Computed values

Formula & System & Functional & Separation of the aluminum and oxygen atoms between which the reaction forms a bond [Å] & Mayer bond order of the new Al–O bond made by the reaction \\
\hline
the product complex of the gas-phase ligand exchange Ru(acac)2(CO)2 + Al(CH3)3 → Ru(acac)(CH3)(CO)2 + Al(acac)(CH3)2 & singlet; acac: acetylacetonate & ωB97X-D3(BJ) & 1.87 & 1.20 \\
intermediate of the gas-phase ligand exchange Rh(acac)(cod) + AlCl3 → Rh(cod)Cl + Al(acac)Cl2 & singlet, with both the old and the new bonds; acac: acetylacetonate, cod: 1,5-cyclooctadiene & ωB97X-D3(BJ) & 1.88 & 1.17 \\
pre-reactive complex for gas-phase ligand exchange between Hf(CH$_3$O)(CH$_3$)$_3$ and Al(CH$_3$)$_3$ to form Hf(CH$_3$)$_4$ and Al(CH$_3$O)(CH$_3$)$_2$ & spin-zero state & ωB97X-D3(BJ) & 4.01 & 0.00 \\